Task: estimate the r2SCAN+rVV10 result for a neutral tungsten-on-molybdenum antisite (next to 3 Se and 3 Te) in Mo3Se4Te4W [Imm2] (24-atom supercell, referenced to the pure elements) (remark: doubtful: it includes the strain energy of another functional's geometry).
Answer: formation enthalpy 0.55 eV

Q: What does PET-OMat-S (machine-learned potential) give for a neutral boron vacancy defect in TiNbB4 (titanium niobium boride) [P-3m1] (54-atom supercell, referenced to the pure elements)?
A: The formation enthalpy is 1.86 eV.

Q: What does DFT (PBEsol) give for a neutral Pt-on-Sb antisite in pyrite-type PtSb2 [Pa-3] (24-atom cell, Sb-rich)?
A: The formation enthalpy is 3.36 eV.

Task: estimate the DFT (PBE) result for a neutral indium interstitial in ScInAlAs3 (scandium indium aluminum arsenide) [P3m1] (24-atom supercell, referenced to the pure elements) (remark: doubtful: it includes the strain energy of another functional's geometry).
Answer: formation enthalpy 1.92 eV